Simulation summary

At the HSE06 level, Zn substituting for Au (next to 5 Au and 6 Cu) in Au6Cu5 [Immm] (1 in 18) shows a substitution energy of -0.2 eV. At the PBEsol level, the (110) surface of Sc3Au2Cu [P4/mmm] (9.4 Å film) shows a surface energy of 1.3 J/m2. According to HISS, a (001) film of Co5Ni2 (about 11 Å thick ({210} on the underlying cubic axes)) (remark: doubtful: the run may have ended in a false, metastable or unconverged electronic or spin state) has a density of states within about 0.2 eV of the Fermi level of 0.112 states/eV per atom, a spin polarisation near the Fermi level of 88.72 % and a largest spin moment on one atom of 2.323 μB. According to SOGGA, Sc4GeC2Bi [P-6m2, No. 187] has a density of states within about 0.4 eV of the Fermi level of 0.303 states/eV per atom.